Within r2SCAN+rVV10, the reaction [C6H6N]* + GaCl3 → Cl* + [C6H6N]GaCl2 at a full inhibitor layer of aniline (bound by aniline → C6H6N* + ½ H2; 4.5 per nm²) on TiN(100) (clean surface) (1.78 nm² supercell) (remark: an unconfirmed saddle) is found to have a Bader charge of the reacting Ti atom at the transition state of 1.91 e, a Bader charge of the reacting N atom at the transition state of -1.28 e, a Bader charge of the reacting Ga atom at the transition state of 1.58 e and a Bader charge of the reacting Cl atom at the transition state of -0.64 e.
The reaction C6H6N* + H2 → aniline + H* at a full inhibitor layer of aniline (bound by aniline → C6H6N* + H*; 4.5 per nm²) on clean C54-TiSi$_{2}$(001) surface (1.57 nm² supercell) was studied in r2SCAN+rVV10 (remark: the slab has a lower form), where its Bader charge of the reacting Ti atom at the transition state equals 1.42 e and its Bader charge of the reacting N atom at the transition state equals -1.24 e.